| Formula | Case | Method | Remark | Result |
|---|---|---|---|---|
| polar dissociation of [AlBr3]2(g) into AlBr3⁺ and AlBr3⁻ by electron impact | - | CCSD(T)//ωB97X-D3(BJ) | not checked against measurements | reaction threshold energy from thermochemistry at 0 K 10.20 eV |
| transition state of the gas-phase abstraction Ru(EtCp)(dmpd) + H → Ru(CH3C(CH2)CHC(CH2)CH2)(EtCp) + H2 | doublet path; dmpd: 2,4-dimethylpentadienyl | ωB97X-D3(BJ) | - | r(C–H) for the bond being broken 1.33 Å; MBO(C–H) for the breaking bond 0.51; H–H bond-forming distance 0.97 Å; Mayer bond order (MBO) of the H–H bond being formed 0.47 |
| substrate-free Hf0.5Zr0.5O2 film 8 cation layers thick, cut parallel to the (110) plane of the monoclinic P21/c crystal | alternate-plane Hf/Zr ordering, 1×2 lateral supercell, bare surfaces | r²SCAN+rVV10 | not checked against measurements | ⟨q_Bader⟩ of cations in cation layer 1 (numbered from the higher-E_vac side) 2.59 e; ⟨q_Bader⟩ of cations in cation layer 2 (numbered from the higher-E_vac side) 2.64 e; ⟨q_Bader⟩ of cations in cation layer 3 (numbered from the higher-E_vac side) 2.66 e; ⟨q_Bader⟩ of cations in cation layer 4 (numbered from the higher-E_vac side) 2.66 e; ⟨q_Bader⟩ of cations in cation layer 5 (numbered from the higher-E_vac side) 2.66 e; ⟨q_Bader⟩ of cations in cation layer 6 (numbered from the higher-E_vac side) 2.66 e |
| elementary step SiHF2* + * → SiHF* + F* on Mo(111) | - | rev-vdW-DF2 | this method missed its lab check | reaction barrier measured from the adsorbed reactant 0.41 eV |
| aluminium nitride | tungsten in an interstitial position, uncharged defects at 1E20/cm3, mean over crystal directions | PBEsol (partly with r²SCAN force constants) + T-matrix and Boltzmann transport | the same calculation in r2SCAN missed its lab check; from a small supercell, whose images affect the defect strongly | reduction in lattice thermal conductivity at 300 K 76 %; Δ(1/κ) at 300 K 10 m K/kW |
| chlorine-terminated silicon (100) in the 2×1 reconstruction (one Cl at each end of every dimer) | one impact of a neutral 50 eV Ar atom, incident along the normal, on a line that passes 1.91 Å from Si 1.2 Å below the top and 0.14 Å from Si 2.5 Å below the top, slab at 0 K, at the moment of the greatest force on the projectile | r²SCAN molecular dynamics | one trajectory, not a mean | instantaneous force on the projectile 70.7 eV/Å; instantaneous distance of the projectile from the nearest silicon atom 1.38 Å; projectile kinetic energy 16.27 eV |
| t-ZrO2:Ca (P42/nmc) with 3.12% Ca on the cation sublattice and 1.56% charge-compensating V_O on the O sublattice | in-plane lattice fixed to the polar phase's (111) plane at -3% biaxial strain, most stable orientation of this phase, one Zr31CaO63 special quasirandom structure | r²SCAN+rVV10 | the tetragonal cell is distorted, and is tetragonal only on average | average Bader charge per Ca atom 1.58 e; average Bader charge per Zr atom 2.68 e; average Bader charge per O atom -1.34 e |
| aqueous cleavage of the Ge-O bond of Ge(OH)3-OSiH3 (a cluster model of SiGe's oxide) by two HF | 3 additional explicit water molecules, 1 M preassociated etchant, associative pathway | B3LYP-D4/C-PCM | this method missed its lab check | rise in G at 25 °C evaluated between the same two points as the ωB97M-V barrier 35.7 kJ/mol |